{"compound": "Zr2InZn6", "space_group": "P6/mmm, hexagonal", "method": "PET-OMAD-S (machine-learned potential)", "lowest zone-centre optic mode frequency (negative when imaginary) [cm⁻¹]": 70.39}
{"compound": "MgLaAgSi2", "space_group": "F222, orthorhombic", "method": "HISS+SOC", "cell volume per atom [Å^3/atom]": 20.3}